1. an N dangling bond (backed by two Si) near the interface of Si3N4 on the polar faces of Al0.25Ga0.75N, 3.3 Å into the amorphous Si3N4 from interface 1, the metal face, (0001), of Al0.25Ga0.75N against Si3N4, total charge 0, reaction: N-H + H′2 → N-H′ + HH′: RPBE (remark: one path at one site in one model; not checked against measurements) energy of the initial state relative to the neutral passivated site alone and H2 in the gas 0.84 eV, energy of the transition state relative to the neutral passivated site alone and H2 in the gas 2.45 eV, energy of the final state relative to the neutral passivated site alone and H2 in the gas 0.84 eV
2. an N dangling bond (backed by three Ga) near the interface of Si3N4 on the polar faces of GaN, 0.8 Å into the GaN from interface 2, the N face, (000-1), of GaN against Si3N4, total charge 0, reaction: N-H + H′2 → N-H′ + HH′: HISS (remark: one path at one site in one model; not checked against measurements) energy of the initial state relative to the neutral passivated site alone and H2 in the gas 0.14 eV, energy of the final state relative to the neutral passivated site alone and H2 in the gas 0.14 eV
3. a Si dangling bond (backed by two C and one N) near the interface of nitrided SiO2 on 4H-SiC(11-20), 0.6 Å into the 4H-SiC from interface 2, total charge 0, reaction: Si-H + H′2 → Si-H′ + HH′: r²SCAN+rVV10 (remark: one path at one site in one model; the same calculation in HSE06 missed its lab check) energy of the initial state relative to the neutral passivated site alone and H2 in the gas 0.59 eV, energy of the transition state relative to the neutral passivated site alone and H2 in the gas 2.63 eV, energy of the final state relative to the neutral passivated site alone and H2 in the gas 0.02 eV
4. dangling bond on an N atom bonded to two Si, near the Si4O5N2–Si(001) interface, 4.6 Å into the amorphous Si4O5N2 from interface 2, total charge 0, reaction: N-H + H′2 → N-H′ + HH′: HISS (remark: one path at one site in one model; the reactants have a lower arrangement; not checked against measurements) energy of the initial state relative to the neutral passivated site alone and H2 in the gas 0.10 eV
5. an N dangling bond (backed by two Si) near the interface of nitrided SiO2 on Si(001), 1.9 Å into the amorphous SiO2 from interface 2, total charge 0, reaction: N-H + H′2 → N-H′ + HH′: RPBE (remark: one path at one site in one model; the same calculation in HSE06 missed its lab check) energy of the initial state relative to the neutral passivated site alone and H2 in the gas 0.25 eV, energy of the transition state relative to the neutral passivated site alone and H2 in the gas 3.77 eV, energy of the final state relative to the neutral passivated site alone and H2 in the gas 0.25 eV